formula, symmetry, case, functional, remark, result
Ta2V4O9, "P-3c1, #165", partner: Au(111), DFT-r2SCAN, -, work of adhesion to Au(111) by r2SCAN 1.32 J/m²; wetting ratio with Au(111) by r2SCAN 0.77; energy of the interface with Au(111) by r2SCAN 1.03 J/m²
MgTa4N3, R-3m, -, DFT-r2SCAN, -, net magnetic moment 0.00 μB/atom
Nd2PtSi3, "Fmmm, #69", -, DFT-PBEsol, -, volume 20.4 Å³/atom
P4/mbm V3B2(100)/Pn-3m SiC2N4(100) contact, -, -, r2SCAN+rVV10 with HSE06 band edges, this method failed a lab check: a barrier's change between two metals on one substrate, electron barrier 3.10 eV; hole barrier 2.46 eV
In0.1875Ga0.8125As0.25Sb0.75/In0.5Al0.125Ga0.375As0.6875Sb0.3125 on GaSb(001), -, -, HSE06 with spin–orbit coupling, -, hole barrier from the first layer into the second 0.238 eV; calculated first layer's gap 0.313 eV
LiSi2N3, "Cmc21, #36", -, DFT-r2SCAN, -, net magnetic moment 0.00 μB/atom
Fm-3m Li2Se(110)/I23 Bi12GeO20(110) heterostructure, -, -, r2SCAN+rVV10 with HSE06 band edges, -, valence offset (film less substrate) 0.940 eV; conduction offset (film less substrate) 1.25 eV
Pm-3m MgAu(110)/Fm-3m Co2MnSi(110) interface, -, -, r2SCAN+rVV10, -, work of separation 2.61 J/m²; shortest distance across 2.66 Å; contact potential -0.589 eV
P4/mmm CoPt(001) on Pm-3m LaMg(100), -, -, r2SCAN+rVV10, -, work of separation 3.62 J/m²; shortest distance across 2.67 Å; contact potential 2.71 eV
Ti8VReOs2B12, "Pmmm, #47", partner: Cu(111), DFT-r2SCAN, -, work of adhesion to Cu(111) by r2SCAN 3.00 J/m²; wetting ratio with Cu(111) by r2SCAN 0.96; energy of the interface with Cu(111) by r2SCAN 1.87 J/m²
P63/mmc V2GaC(0001) on Pna21 ZnSiN2(120), -, -, r2SCAN+rVV10, -, shortest distance across 1.89 Å; interface dipole 0.487 eV
Fm-3m BaF2(111)/P21/m ZrSe3(001) heterostructure, -, -, r2SCAN+rVV10 with HSE06 band edges, -, valence offset (film less substrate) -3.40 eV; conduction offset (film less substrate) 4.49 eV
LiHf2Rh, "Fm-3m, #225", -, DFT-PBEsol, -, density 11.45 g/cm³; energy above competing phases 128 meV/atom; states at Fermi level 0.88 per eV per atom
TaS2 contact to single-layer α-In2Se3 (octahedral In down), -, -, r2SCAN+rVV10, -, unrelaxed work of separation 0.252 J/m²; spacing 3.33 Å; work function of the contact 6.13 eV; change of vacuum level on adding the sheet -1.46 eV
F-43m GaAs(100)/Pa-3 RuS2(100) heterostructure, -, -, r2SCAN+rVV10 with HSE06 band edges, -, valence offset (film less substrate) 1.00 eV; conduction offset (film less substrate) 0.560 eV
film of Ta(110) on Al-terminated LiAlO2(101), -, -, r2SCAN+rVV10, this method failed a lab check: a work of adhesion's change between two substrates, work of separation 2.24 J/m²; work of adhesion (at most twice the metal's surface energy) 2.24 J/m²; contact angle 102 degrees
Hf4Ta2AlC5, P-3m1, -, DFT-r2SCAN, -, volume 13.3 Å³/atom
I4/mmm Ca4As2O(001)/I4/mmm Ca4P2O(001) heterostructure, -, -, r2SCAN+rVV10 with HSE06 band edges, -, valence offset (film less substrate) 0.358 eV; conduction offset (film less substrate) 0.182 eV
Nb6Ga3N2, "P-31m, #162", -, DFT-r2SCAN, -, formation energy -0.59 eV/atom
C2/m HgCdO2(100)/P63/mmc InGaO3(10-12) heterostructure, -, -, r2SCAN+rVV10 with HSE06 band edges, -, valence offset (film less substrate) 1.46 eV; conduction offset (film less substrate) 0.0175 eV
R-3m RbLaSe2(10-14) on R-3m RbNdSe2(10-14), -, -, r2SCAN+rVV10 with HSE06 band edges, 4f levels left out, valence offset (film less substrate) -0.193 eV; conduction offset (film less substrate) 0.169 eV
CaSi on SiGe(110), -, -, DFT-r2SCAN, -, interface energy 0.552 J/m²
Na2FeAlO4, Pc, -, r2SCAN+U, -, formation energy -2.31 eV/atom
Mg4HgAl2Te8, "I-4m2, #119", -, "r2SCAN+rVV10, without spin-orbit coupling, averaged at 300 K, over all directions", -, mean hole mass 1.77 mₑ
Pnma LaYO3(100)/R-3m KDyS2(10-14) heterostructure, -, -, r2SCAN+rVV10 with HSE06 band edges, 4f levels left out, valence offset (film less substrate) -1.29 eV; conduction offset (film less substrate) 1.90 eV
"P6/mmm ZrB2(0001) on P21/c ZrO2(110), fit 2", -, -, r2SCAN+rVV10, this method failed a lab check: work of separation, work of separation 2.15 J/m²
R-3m CdCN2(11-20)/Fm-3m Ba2MgWO6(110) interface, -, -, r2SCAN+rVV10, -, work of separation 0.786 J/m²; shortest distance across 2.21 Å; interface dipole 0.111 eV
"Pnma YAlO3(001)/Pnma NdGaO3(001) interface, coincidence cell 2", -, -, r2SCAN+rVV10, -, work of separation 4.02 J/m²; shortest distance across 1.89 Å; interface dipole 0.0939 eV
Fm-3m KF(100)/R-3m Ba3As2O8(01-12) interface, -, -, r2SCAN+rVV10, -, work of separation 0.443 J/m²; shortest distance across 2.48 Å; interface dipole -0.761 eV
P2/c YTaO4(001) on C2/c Y2MoO6(100), -, -, r2SCAN+rVV10, -, work of separation 1.95 J/m²; shortest distance across 2.20 Å; interface dipole 0.556 eV
Mg2Zn2InNS4, "Pca21, #29", -, an estimate of the branch point (r2SCAN), -, height of the branch point above the valence-band top 1.76 eV
Pnnm CaCl2(010)/Imma SiB3(010) interface, -, -, r2SCAN+rVV10, -, work of separation 0.743 J/m²; shortest distance across 1.98 Å; interface dipole -1.00 eV